## amorphous SiO2 with 4.1 OH per nm², reaction [C8H11O2Si]* + Ru(tmm)(CO)3 → [C8H11O2Si]Ru(tmm)(CO)2* + CO (Ru(tmm)(CO)3 = tricarbonyl(trimethylenemethane)ruthenium) at a full inhibitor layer of trimethoxy(phenyl)silane (bound by SiPh(OMe)3 + H* → SiC8H11O2* + CH4O; 2.1 per nm²), 1.45 nm² cell, gas at 10 Pa
transition-state theory on ωB97M-V//r2SCAN+rVV10 results
remark: not checked against measurements; an unconfirmed saddle; one patch of a glass that a learned potential made; the slab has a lower form; with estimated vibrations
Arrhenius activation energy of the reaction from the adsorbed state (250 °C): 1.61 eV
log10 of the rate constant of the reaction from the adsorbed state in s⁻¹ (250 °C): -3.6
log10 of the reverse rate constant in s⁻¹ (250 °C): 9.4
log10 of the reaction probability per collision (250 °C): -15.2